Calculated properties

According to HSE06, a neutral As monovacancy (site 4 of 7) in In4GaAl2As7 (space group Cm) (42-atom host supercell) has a calculated HOMO-LUMO gap of 0.000 eV.
According to r2SCAN+D4+SOC, Si incorporated on the Al sublattice (next to 1 As and 3 P) in Ga2AlPAs2 (space group P3m1) (site fraction 1/8) has a calculated HOMO-LUMO gap of 0.000 eV.
At the HSE06+D3(BJ) level, N incorporated on the O sublattice in TeOF2 (space group Pca2_1) (25% N-doped) shows a calculated HOMO-LUMO gap of 1.940 eV, a M_tot per cell of 1 μB and a maximum spin magnetic moment on a single atom of 0.732 μB.
At the HSE06+D3(BJ) level, In3Ga21Te11BrS12 (space group P31m) shows a calculated HOMO-LUMO gap of 0.000 eV.
At the PBEsol level, As incorporated on the Te sublattice (site 1 of 3) in Cd2Hg2STe3 (space group Cm) (8.33% As-doped) shows a calculated HOMO-LUMO gap of 0.000 eV.
At the HSE06 level, a neutral Au-on-Sb antisite in BaAuSb (space group P63/mmc) (24-atom cell) shows a calculated HOMO-LUMO gap of 0.000 eV.
According to AM05, Sn incorporated on the Ge sublattice in GeCu2O4 (space group C2/c) (site fraction 1/4) has a calculated HOMO-LUMO gap of 0.000 eV.
According to PBEsol, a neutral H monovacancy (next to 6 H and 3 Lu) in hexagonal lutetium(III) hydride (24-atom host supercell) has a calculated HOMO-LUMO gap of 0.000 eV.